| Formula | System | Method | Remark | Result |
|---|---|---|---|---|
| cleavage of the ZrBr–Br bond in gas-phase ZrBr₂ | - | ωB97M-V//ωB97X-D3(BJ) | not checked against measurements; a ground state's spin is unsure | bond dissociation energy at 0 K 4.61 eV |
| acid dissociation [Zn(H₂O)₆]²⁺ ⇌ [Zn(OH)(H₂O)₅]⁺ + H⁺ in water | - | LC-ωPBE-D3(BJ)/SMD//B3LYP-D4 with no outer waters and a literature proton hydration energy | the same calculation in ωB97M-V/SMD missed its lab check; the method's mean absolute error on like measurements is 4.1 log units | pKa at 25 °C 10.7 |
| elementary step RhCl(PF₃)₂* + Al(CH₃)₂* → Al(CH₃)₂Cl* + Rh(PF₃)₂* on Al/Rh-terminated RhAl(110) | - | r2SCAN+rVV10//rev-vdW-DF2 | the same calculation in rev-vdW-DF2 missed its lab check; only an estimate, as no saddle converged; the top lies below the separated reactants or products | activation barrier from the separately adsorbed reactants -0.20 eV |
| gas-phase dissociative electron attachment e⁻ + SnMe2(OH) → SnMe(OH) + CH3⁻ | - | CCSD(T)//ωB97X-D3(BJ) | not checked against measurements | thermochemical threshold energy at 0 K 1.16 eV |
| pristine Cu(111) | reaction Hhfac → hfac* + H* (by O-H scission; Hhfac = hexafluoroacetylacetone (enol)), 0.88 nm² cell | RPBE//r2SCAN+rVV10 | not checked against measurements | reaction energy (from the separated reactants to the adsorbed products) 0.81 eV |
| bare Ir(111) surface | Si atom (in SiH; bonded to H, and to 3 Ir of the surface) of reacted SiH2I2 (split into SiH (on Ir), H (on Ir) and 2 × I (on Ir)), coverage 0.98 per nm² | r2SCAN ΔSCF on r2SCAN+rVV10 geometries | its lab check passed, but had no case like this; other products may be lower | core-level Si 2p3/2 binding energy (from the Fermi level, calibrated to one measured line) 99.57 eV |
| reaction RuI₂(CO)(g) + e⁻ → RuI₂(g) + CO⁺(g) + 2e⁻ | - | PBE0-D3(BJ)//ωB97X-D3(BJ) | not checked against measurements | thermochemical threshold energy at 0 K 15.71 eV |
| unimolecular gas-phase decomposition of La(OH)₂ to La(OH) + OH | - | CCSD(T)//ωB97X-D3(BJ) | not checked against measurements | bond dissociation energy at 0 K 5.08 eV |
| HfCl₄ on AlN(101̄0) with OH on all top Al sites and H on all top N sites, one per site | coverage 1.08 per nm², intact | RPBE-D3//r2SCAN+rVV10 | not checked against measurements; the surface is metastable, as it has a lower form | adsorption energy (negative if bound) -1.94 eV |
| complex of added H and an N dangling bond (two Si nearest neighbors) in the vicinity of the Si₃N₄/Si(001) interface | 4.2 Å into the amorphous Si3N4 from interface 2 | HSE06 | one site in one model; a lower structure may be missing; not checked against measurements | binding energy (positive if bound) relative to interstitial H 4.3 Å into the amorphous Si3N4 (Fermi level at the VBM of Si) 1.73 eV; binding energy (positive if bound) relative to interstitial H 4.3 Å into the amorphous Si3N4 (Fermi level at mid-gap of Si) 1.73 eV; binding energy (positive if bound) relative to interstitial H 4.3 Å into the amorphous Si3N4 (Fermi level at the CBM of Si) 1.56 eV |
| a-SiCN:H (39 at.% H, Si₃₆N₂₂C₂₈H₅₄) | one H2 molecule, at one cell's bottleneck, centred 1.96 Å from the nearest atom of the undisturbed glass, closest contact H to H 1.84 Å | r2SCAN+rVV10 | the glass is a bond-switching model | length of the hop over the barrier 4.2 Å; largest net move of an atom of the glass in the hop over the barrier 0.2 Å; barrier of that single hop from its shallower side (at coarser settings) 0.13 eV; barrier of that single hop from its deeper side (at coarser settings) 0.19 eV |
| the gas-phase dissociation Se(vinyl)2 → Se(vinyl) + C2H3 | - | CCSD(T)//ωB97X-D3(BJ) | not checked against measurements | bond dissociation energy at 0 K 3.03 eV |